Simulation summary

Task: estimate the HSE06 on r2SCAN+rVV10 geometries result for tetragonal (P42/nmc) Hf0.5Zr0.5O2 with Sr on 6.25% of the cation sites and compensating vacancies on 3.12% of the O sites (stress-free, one quasi-random Hf15Zr15Sr2O62 cell) (remark: not checked against measurements; the tetragonal cell is distorted, and is tetragonal only on average).
Answer: highest filled level relative to the polar Pca21 phase's (aligned at the anions) -0.04 eV and lowest empty level relative to the polar Pca21 phase's (aligned at the anions) 0.42 eV

Task: estimate the HSE06 on r2SCAN+rVV10 geometries result for antipolar orthorhombic Pbca HfO2 with cation fractions of 12.5% yttrium and 12.5% tantalum (unstressed, disorder represented by a single Hf24Y4Ta4O64 quasirandom cell) (remark: not checked against measurements).
Answer: highest filled level relative to the polar Pca21 phase's (aligned at the anions) -0.04 eV and lowest empty level relative to the polar Pca21 phase's (aligned at the anions) -0.16 eV

Task: estimate the HSE06 on r2SCAN+rVV10 geometries result for Fe-doped orthorhombic Pbcn HfO2 with 12.5% of cation sites doped and charge-compensating O vacancies on 3.12% of O sites (unstressed, disorder represented by a single Hf28Fe4O62 quasirandom cell) (remark: not checked against measurements).
Answer: highest filled level relative to the polar Pca21 phase's (aligned at the anions) -0.14 eV and lowest empty level relative to the polar Pca21 phase's (aligned at the anions) 0.15 eV

Q: What does HSE06 on r2SCAN+rVV10 geometries give for t-HfO2 (space group P42/nmc) with 6.25% Sn on cation sites and 3.12% uncompensated V_O per O site (unstressed, disorder represented by a single Hf30Sn2O62 quasirandom cell) (remark: not checked against measurements)?
A: The highest filled level relative to the polar Pca21 phase's (aligned at the anions) is 0.20 eV and the lowest empty level relative to the polar Pca21 phase's (aligned at the anions) is 0.56 eV.

Q: What does HSE06 on r2SCAN+rVV10 geometries give for tetragonal (P42/nmc) HfO2 with Al on 6.25% of the cation sites, Ce on 3.12% of the cation sites and compensating vacancies on 1.56% of the O sites (stress-free, one quasi-random Hf29Al2CeO63 cell) (remark: not checked against measurements; the tetragonal cell is distorted, and is tetragonal only on average)?
A: The highest filled level relative to the polar Pca21 phase's (aligned at the anions) is -0.14 eV and the lowest empty level relative to the polar Pca21 phase's (aligned at the anions) is 0.40 eV.

Task: estimate the HSE06 on r2SCAN+rVV10 geometries result for monoclinic (P21/c) Hf0.5Zr0.5O2 with La on 6.25% of the cation sites, Ti on 3.12% of the cation sites and compensating vacancies on 1.56% of the O sites (stress-free, one quasi-random Zr15Hf14La2TiO63 cell) (remark: not checked against measurements).
Answer: highest filled level relative to the polar Pca21 phase's (aligned at the anions) 0.00 eV and lowest empty level relative to the polar Pca21 phase's (aligned at the anions) -0.29 eV

Q: What does HSE06 on r2SCAN+rVV10 geometries give for Lu/Nb co-substituted HfO2 (monoclinic, P21/c) with cation fractions of 12.5% and 12.5%, respectively (unstressed, disorder represented by a single Hf24Lu4Nb4O64 quasirandom cell) (remark: not checked against measurements)?
A: The highest filled level relative to the polar Pca21 phase's (aligned at the anions) is 0.01 eV and the lowest empty level relative to the polar Pca21 phase's (aligned at the anions) is -0.19 eV.

Q: What does HSE06 on r2SCAN+rVV10 geometries give for Pb-doped orthorhombic Pbcn HfO2 with 9.38% of cation sites doped and charge-compensating O vacancies on 4.69% of O sites (unstressed, disorder represented by a single Hf29Pb3O61 quasirandom cell) (remark: not checked against measurements)?
A: The highest filled level relative to the polar Pca21 phase's (aligned at the anions) is -0.24 eV and the lowest empty level relative to the polar Pca21 phase's (aligned at the anions) is 0.10 eV.

Q: What does HSE06 on r2SCAN+rVV10 geometries give for monoclinic (P21/c) Hf0.5Zr0.5O2 with Ge on 9.38% of the cation sites (stress-free, one quasi-random Zr15Hf14Ge3O64 cell) (remark: not checked against measurements)?
A: The highest filled level relative to the polar Pca21 phase's (aligned at the anions) is 0.04 eV and the lowest empty level relative to the polar Pca21 phase's (aligned at the anions) is -0.20 eV.

Task: estimate the HSE06 on r2SCAN+rVV10 geometries result for tetragonal P42/nmc HfO2 with Sc substituting 6.25% of the cation sites and charge-compensating vacancies on 1.56% of the O sites (unstressed, disorder represented by a single Hf30Sc2O63 quasirandom cell) (remark: not checked against measurements).
Answer: highest filled level relative to the polar Pca21 phase's (aligned at the anions) -0.11 eV and lowest empty level relative to the polar Pca21 phase's (aligned at the anions) 0.64 eV

Task: estimate the HSE06 on r2SCAN+rVV10 geometries result for Sc:ZrO2 in the antipolar Pbca phase, 12.5 cation% Sc, with compensating V_O on 3.12% of O sites (unstressed, disorder represented by a single Zr28Sc4O62 quasirandom cell) (remark: not checked against measurements; the polar phase is strongly distorted).
Answer: highest filled level relative to the polar Pca21 phase's (aligned at the anions) -0.10 eV and lowest empty level relative to the polar Pca21 phase's (aligned at the anions) -0.07 eV

Q: What does HSE06 on r2SCAN+rVV10 geometries give for tetragonal (P42/nmc) HfO2 with Sc on 6.25% of the cation sites, compensating vacancies on 1.56% of the O sites and uncompensated vacancies on 3.12% of the O sites (stress-free, one quasi-random Hf30Sc2O61 cell) (remark: not checked against measurements; the tetragonal cell is distorted, and is tetragonal only on average)?
A: The highest filled level relative to the polar Pca21 phase's (aligned at the anions) is 0.52 eV and the lowest empty level relative to the polar Pca21 phase's (aligned at the anions) is 0.46 eV.

Q: What does HSE06 on r2SCAN+rVV10 geometries give for antipolar Hf0.5Zr0.5O2 (orthorhombic, Pbca, No. 61) with cation-site occupancies of 12.5% Al and 6.25% Ge and a compensating O-site vacancy fraction of 3.12% (unstressed, disorder represented by a single Hf13Zr13Al4Ge2O62 quasirandom cell) (remark: not checked against measurements; the polar phase is strongly distorted)?
A: The highest filled level relative to the polar Pca21 phase's (aligned at the anions) is -0.01 eV and the lowest empty level relative to the polar Pca21 phase's (aligned at the anions) is -0.20 eV.

Task: estimate the HSE06 on r2SCAN+rVV10 geometries result for antipolar orthorhombic Hf0.5Zr0.5O2 (Pbca) with 6.25% of the cations replaced by La and 3.12% of the anions by F (unstressed, disorder represented by a single Hf15Zr15La2O62F2 quasirandom cell) (remark: not checked against measurements).
Answer: highest filled level relative to the polar Pca21 phase's (aligned at the anions) 0.00 eV and lowest empty level relative to the polar Pca21 phase's (aligned at the anions) -0.17 eV

Q: What does HSE06 on r2SCAN+rVV10 geometries give for monoclinic (P21/c) Hf0.5Zr0.5O2 with Co on 3.12% of the cation sites and compensating vacancies on 1.56% of the O sites (stress-free, one quasi-random Zr16Hf15CoO63 cell) (remark: not checked against measurements)?
A: The highest filled level relative to the polar Pca21 phase's (aligned at the anions) is 0.03 eV and the lowest empty level relative to the polar Pca21 phase's (aligned at the anions) is 0.17 eV.

Q: What does HSE06 on r2SCAN+rVV10 geometries give for tetragonal P42/nmc HfO2 with Co substituting 6.25% of the cation sites and charge-compensating vacancies on 3.12% of the O sites (unstressed, disorder represented by a single Hf30Co2O62 quasirandom cell) (remark: not checked against measurements; the tetragonal cell is distorted, and is tetragonal only on average)?
A: The highest filled level relative to the polar Pca21 phase's (aligned at the anions) is 0.12 eV and the lowest empty level relative to the polar Pca21 phase's (aligned at the anions) is 0.69 eV.